Simulation summary

LDA run on Mg4HgPbSe4Te2 (space group Cm) (remark: doubtful: it includes the strain energy of another functional's geometry) finished: energy of mixing ΔE_mix (reference states: Mg2PbSe2Te and Mg2HgSe2Te, both in space group Cmc21) = 15.39 meV per atom